Calculated properties

rhodium monosilicide (Pnma), Os in solid solution, rich limits from the elemental reference phases or the onset of spontaneous vacancy formation, neglecting secondary compound phases | DFT-r2SCAN (remark: this method missed its lab check) | activation energy for Rh-vacancy-mediated diffusion at equilibrium under Rh-rich conditions, referenced to the most stable site: 6.05 eV | equilibrium E_a for Rh-vacancy-assisted diffusion from the ground-state site, Si-rich: 4.36 eV
RhAl (Pm-3m), dissolved Cr, rich limits set by the pure elements or spontaneous vacancies, ignoring other compounds | DFT-r2SCAN (remark: this method missed its lab check; this route is in doubt) | activation energy for Rh-vacancy-mediated diffusion at equilibrium under Rh-rich conditions, referenced to the most stable site: 7.57 eV | equilibrium E_a for Rh-vacancy-assisted diffusion from the ground-state site, Al-rich: 3.55 eV